At the r2SCAN level, Sr₅Pd₃ in I4/mcm shows a number of interstitial electrons per formula unit of 0.07.
At the r2SCAN+U level, V2OF5 in P1 shows a modulus of elasticity in shear of 42.4 GPa, a Young's modulus (Y) of 85.5 GPa, a Poisson's ratio of 0.01, a mass density of 3.52 g/cc, a bulk modulus B of 22.9 GPa and a universal elastic anisotropy index of 3.2.